DFT results

orthorhombic Ge<sub>2</sub>H<sub>6</sub>Cl<sub>5</sub>SeTa (space group Cmc2<sub>1</sub>)
functional: r2SCAN+D3(BJ)
remark: doubtful
average electron effective mass: 4.71 mₑ